Formula  Space group  Method  Result
Mn9 Ti2 Zr1  No. 12  DFT (r2SCAN)  Zr 4d PDOS at EF (states/eV/Zr atom) 0.59; Ti 3d PDOS at EF (states/eV/Ti atom) 0.76; Mn 3d PDOS at EF (states/eV/Mn atom) 0.45
B2 Ru5 Sc1 Ta2  No. 65  DFT (r2SCAN)  Sc 3d PDOS at EF (states/eV/Sc atom) 0.28; Ta 5d PDOS at EF (states/eV/Ta atom) 0.30; Ru 4d PDOS at EF (states/eV/Ru atom) 0.35; B 2p PDOS at EF (states/eV/B atom) 0.13
Ag4 Ga2 Y1  No. 65  DFT (r2SCAN)  Y 4d PDOS at EF (states/eV/Y atom) 0.97; Ag 4d PDOS at EF (states/eV/Ag atom) 0.069; Ga 4s PDOS at EF (states/eV/Ga atom) 0.063; Ga 4p PDOS at EF (states/eV/Ga atom) 0.61
La3Pd4Zn4  C2/m  DFT (r2SCAN)  La 5d PDOS at EF (states/eV/La atom) 1.07; La 4f PDOS at EF (states/eV/La atom) 0.12; Pd 4d PDOS at EF (states/eV/Pd atom) 0.14; Zn 3d PDOS at EF (states/eV/Zn atom) 0.009